Computed values

Within a mean-field microkinetic model on RPBE//rev-vdW-DF2 (worse than guessing on published processes), thermal ALD of CoSi2 on its own Si-terminated (111) face with the Co(iPr2AMD)2 half-cycle followed by the SiH3Cl half-cycle (doses: 10 Pa for 2 s then 100 Pa for 10 s, with 5 s purges, iPr-amd: N,N'-diisopropylacetamidinate) (remark: this model missed its lab check; growth from the precursor alone may be false; the precursor already loosens a ligand as it lands; the model has no sink for the precursor's carbon, so any that stays limits growth; some by-products' volatility is assumed; the precursor may be bound too weakly, as this method favours another spin; saturation is unsure, as dense layers rebuild the surface; no growth of CoSi2; that may be false, as this functional puts deposition too far uphill; not yet steady) is found to have a net Co growth per cycle (300 °C) of 0.00 atoms/nm² and a net Si growth per cycle (300 °C) of 0.029 atoms/nm².